Within PET-OMat-S (machine-learned potential), trigonal Au1 La1 P2 Zn1 (P3m1) is found to have a V/N of 21.1 Å³/atom.
Within DFT-r2SCAN, NaGeAs (P63mc) is found to have a V/N of 23.4 Å³/atom.
Au<sub>3</sub>Pt (P4/mmm, #123) was studied in DFT-r2SCAN, where its V/N equals 17.0 Å³/atom.
Within DFT-HSE06, Nb<sub>2</sub>Os (P-3m1, #164) is found to have a V/N of 16.3 Å³/atom.